Calculated properties

| formula | symmetry | method | result |
|---|---|---|---|
| As4Co3Rh | Pm | r²SCAN | bulk modulus 161 GPa |
| ordered Sr0.5Ca0.5CO3 | C2/c | HSE06 | calculated least direct gap 6.84 eV; calculated band gap with spin-orbit coupling 6.75 eV |
| CsPS5Zr | P-1 | r2SCAN+rVV10 | quadrupole coupling size (Zr) 15.6 MHz; highest NQR line (Zr) 4.40 MHz; field gradient Vzz (P) -3.04 ×10²¹ V/m²; field gradient's asymmetry (P) 0.65 |
| Ac2Cs2HfSe6 | C2/m | r2SCAN+rVV10 | field gradient Vzz (Cs) -9.21 ×10²¹ V/m²; field gradient's asymmetry (Cs) 0.31; quadrupole coupling size (Cs) 0.764 MHz; highest NQR line (Cs) 0.162 MHz; field gradient Vzz (Ac) 13.9 ×10²¹ V/m²; field gradient's asymmetry (Ac) 0.08 |
| Au3CaGa | Pa-3 | r²SCAN | states at the Fermi level per eV per atom of its element (Ca 3d) 0.37; states at the Fermi level per eV per atom of its element (Au 5d) 0.053; states at the Fermi level per eV per atom of its element (Ga 4s) 0.070; states at the Fermi level per eV per atom of its element (Ga 4p) 0.38 |
| RhAgZn4 | C2/m | r²SCAN | electrons per atom (filled shells, Rh 4d) 8.8; band centre from the Fermi level (filled shells, Rh 4d) -2.34 eV; electrons per atom (filled shells, Ag 4d) 9.9; band centre from the Fermi level (filled shells, Ag 4d) -5.53 eV; electrons per atom (filled shells, Zn 3d) 10; band centre from the Fermi level (filled shells, Zn 3d) -7.66 eV |
| Ga2Hf2W | P4/mbm | r²SCAN | interband ε2 (3 eV) 15; interband ε2 (5 eV) 7.9 |
| AuKPuS3 | Cmcm | r2SCAN+rVV10 | mean Bader charge (K) 0.83 e; mean Bader charge (Au) 0.00 e; mean Bader charge (Pu) 1.92 e; mean Bader charge (S) -0.92 e |